Calculated properties

According to r2SCAN+rVV10, Sr2Cd3O5 in Cmmm, #65 has a formation energy of -1.8 eV per atom.
According to r2SCAN+rVV10, AgSnSb in F-43m, #216 has a formation energy of 0.1 eV per atom.
According to HSE06, Ta2Al3 in P4/m, #83 has a formation energy of -0.3 eV per atom. As measured, Ta2Al3 (phase not stated) has a formation enthalpy of -94.6 kJ/mol, or -0.196 eV/atom (298 K, Knudsen effusion mass spectrometry).
At the r2SCAN level, LuNbO4 in P21/c shows a formation energy of -3.3 eV per atom.